Compound	Symmetry	System	Theory	Remark	Result
monoclinic HfO2	No. 14	manganese at the hafnium position, charge -2, spin 5/2, about C1 symmetry, nucleus: O with 2 Hf at 1.98 to 1.99 Å and 1 Mn at 2.24 Å, 2.24 Å from the atom with the most spin	r2SCAN on HSE06 geometries	the sign means little, as η is near 1	e²qQ/h for ¹⁷O 0.61 MHz
gaseous Te(OH)(OiPr)	-	name: hydroxo(isopropoxo)tellurium	ωB97M-V//ωB97X-D3(BJ)	-	Te(5p) character of the hole left by vertical ionisation 88 %; O(2p) character of the hole left by vertical ionisation 8 %; root-mean-square (RMS) radius of the orbital from which the electron is removed in vertical ionization 1.6 Å
amorphous InGaZnO4	-	O atom (bonded to 1 In, 1 Ga and 1 Zn; 2.92 Å from the defect) at an O vacancy (charge 0; the missing O was bonded to 1 In and 3 Zn; nearest metals In at 1.5 Å, Zn at 2.0 Å, Zn at 2.1 Å, Zn at 2.2 Å and Ga at 3.9 Å)	r2SCAN meta-GGA	not checked against measurements; a learned potential made the glass; with the core hole its sign may differ	O 1s XPS binding energy shift (initial-state approximation) referenced to the mean of all O sites in the defect-free film -0.16 eV; defect-induced initial-state shift in the O 1s binding energy of the same atom 0.19 eV
reaction Ru(EtCp)2* → Ru(EtCp)* + (EtCp)* on Ru(10-15) precovered with 1.2 (EtCp) per nm²	-	1.69 nm² cell	harmonic transition-state theory on RPBE//rev-vdW-DF2	an adsorbed state may be short-lived; may be too fast, as any rise to the separated fragments isn't counted; the reactant is unbound in this method, so this means little	200 °C forward rate constant, log10(k/s⁻¹) 13.0; 300 °C forward rate constant, log10(k/s⁻¹) 13.1; 400 °C forward rate constant, log10(k/s⁻¹) 13.1